formula	symmetry	method	result
Cs3Na3MgI8	R-3m, no. 166	r2SCAN+rVV10	quadrupole coupling size (Na) 0.585 MHz; highest NQR line (Na) 0.292 MHz; field gradient Vzz (Mg) 0.123 ×10²¹ V/m²; field gradient's asymmetry (Mg) 0.00; quadrupole coupling size (Mg) 0.592 MHz; highest NQR line (Mg) 0.178 MHz
Na2LiNi3O6	P-1, no. 2	r2SCAN+U	hole mass (at 13° from a) 1.4 m_e; hole mass (at 7° from [01−1]) 3.7 m_e; hole mass (at 4° from [1−1−1]) 8.1 m_e
Ba2PtCuZn6	R-3m, no. 166	DFT (r2SCAN)	mean Bader charge (Ba) 1.21 e; mean Bader charge (Pt) -1.37 e; mean Bader charge (Cu) -0.58 e; mean Bader charge (Zn) -0.08 e
Li2La3Pb4	C2/m	DFT (r2SCAN)	mean Bader basin volume (Li) 3.8 Å³; mean Bader basin volume (La) 26.7 Å³; mean Bader basin volume (Pb) 42.3 Å³
Zr6WRh5	Immm, no. 71	DFT (r2SCAN)	formation energy -0.68 eV/atom
LaTi2Al20	Fd-3m, no. 227	DFT (r2SCAN)	elastic constant (C11) 171 GPa; elastic constant (C12) 53.4 GPa; elastic constant (C44) 75.2 GPa
MgPtIn	P-62m, no. 189	DFT (r2SCAN)	resistivity times mean free path along worst axis 14.7 ×10⁻¹⁶ Ω m²
Sc3CSbN	P-3m1	DFT (r2SCAN)	formation energy -1.22 eV/atom
Ni12CuZn3	P4/mmm, no. 123	r2SCAN with spin–orbit coupling	magnetic anisotropy constant 0.23 MJ/m³; magnetic anisotropy energy 0.021 meV per magnetic atom; magnetic anisotropy field 1.4 T; magnetic hardness parameter 1.33; bound on the energy product 32 kJ/m³; spin magnetisation 0.40 T
Sc2Ag	Cmcm, no. 63	DFT (r2SCAN)	formation energy -0.15 eV/atom
Y2AuZn5	Cmcm, no. 63	DFT (r2SCAN)	absorption of a small sphere in water (400 to 700 nm) 25 μm²/μm³; absorption of a small sphere in water (700 to 1350 nm) 3.5 μm²/μm³
Cu2GaAlO4	P-3m1, no. 164	r2SCAN shifted to the HSE06 gap	refractive index at long wavelengths 2.15; electronic permittivity 4.63; refractive index at 589 nm 2.24; birefringence at long wavelengths 0.253; birefringence at 589 nm 0.325; Abbe number 17
Rb2Co2O3	Pnma, no. 62	hybrid DFT (HSE06)	calculated band gap 2.79 eV
KNa2GdI6	C2	r2SCAN+rVV10	formation energy -1.55 eV/atom
RaAc2PtO5	P4/mbm, no. 127	DFT (r2SCAN)	electrons per atom (filled shells, O 2p) 4.8; band centre from the valence band top (filled shells, O 2p) -2.87 eV
Y4InAsTe2	P2/m, no. 10	r2SCAN+rVV10	states at the Fermi level 0.24 per eV per atom
CsKNpO4	I4mm, no. 107	r2SCAN shifted to the HSE06 gap	refractive index at long wavelengths 1.89; electronic permittivity 3.56; refractive index at 589 nm 1.94; birefringence at long wavelengths 0.007; birefringence at 589 nm 0.017; Abbe number 24
Sr2Mg3Ga2	C2/m, no. 12	DFT (r2SCAN)	field gradient Vzz (Sr) 4.41 ×10²¹ V/m²; field gradient's asymmetry (Sr) 0.74; quadrupole coupling size (Sr) 32.5 MHz; highest NQR line (Sr) 5.17 MHz; field gradient Vzz (Ga) 4.03 ×10²¹ V/m²; field gradient's asymmetry (Ga) 0.18
Ta2Pt3S8	Pbam, no. 55	DFT (r2SCAN)	mean Bader charge (Pt) 0.18 e; mean Bader charge (Ta) 2.07 e; mean Bader charge (S) -0.58 e
Cs2Ce2MgSe6	C2/m	r2SCAN+rVV10	mean Bader charge (Cs) 0.80 e; mean Bader charge (Ce) 1.86 e; mean Bader charge (Mg) 1.69 e; mean Bader charge (Se) -1.17 e
Li3Fe2TiO6	P-1, no. 2	hybrid DFT (HSE06)	sizes of the largest moments within atomic spheres (Fe) 3.74 μB; sizes of the largest moments within atomic spheres (O) 0.10 μB
YbBe13	Fm-3c	DFT (r2SCAN)	permittivity at 633 nm (ε1) -1.1; permittivity at 633 nm (ε2) 21
YMgAg6	C2/m, no. 12	DFT (r2SCAN)	nearest neighbours (Ag–Ag) 2.88 Å; nearest neighbours (Mg–Ag) 2.88 Å; nearest neighbours (Y–Ag) 3.00 Å
PdSnGe	F-43m, no. 216	DFT (r2SCAN)	plasma frequency 6.60 eV; rms Fermi velocity 9.98 ×10⁵ m/s; resistivity times mean free path 11.5 ×10⁻¹⁶ Ω m²